PtCu2Ga (space group No. 123) by HSE06 => Debye temperature ΘD from the average sound velocity 285.5 K
MoPt2Zn (space group No. 123) by PBEsol => Debye temperature ΘD from the average sound velocity 358.8 K
BeZn3S3Se (space group No. 160) by PBEsol => Debye temperature ΘD from the average sound velocity 364.7 K
Mn6Al2GaSi3 (space group Immm) by MACE-MPA-0 (machine-learned potential) => Debye temperature ΘD from the average sound velocity 458.4 K
TaNiCo4 (space group No. 216) by PBEsol => Debye temperature ΘD from the average sound velocity 437.5 K
La4AsTe3 (space group No. 65) by PBEsol => Debye temperature ΘD from the average sound velocity 227.0 K
K2Mg2SbP (space group No. 99), superlattice with a 1 + 1 repeat by PET-OMAD-S (machine-learned potential) => Debye temperature ΘD from the average sound velocity 268.0 K
BaCaO2 (space group No. 194) by LDA => Debye temperature ΘD from the average sound velocity 431.5 K
Ti2Rh2BiAs (space group No. 115) by optB86b-vdW => Debye temperature ΘD from the average sound velocity 295.1 K
Ba2Ag2Cd2S5 (space group No. 12) by PET-OMAD-S+D3(BJ) (machine-learned potential) => Debye temperature ΘD from the average sound velocity 225.3 K
Ga3AlN3P (space group P3m1) by PBEsol => Debye temperature ΘD from the average sound velocity 564.5 K
Cs3Bi3Te2SSe3 (space group No. 8) by HISS => Debye temperature ΘD from the average sound velocity 160.4 K